First-principles data

CoFe2Sn [F-43m, no. 216] by PBEsol+DMFT -> largest lasting moment of a d shell in the paramagnet 2.562 μB, largest instantaneous moment of a d shell 2.758 μB
GaRuU(10-10) [P-62m, no. 189], 17.4 Å thick film by MACE-MPA-0 (machine-learned potential) -> surface energy 1.6 J/m²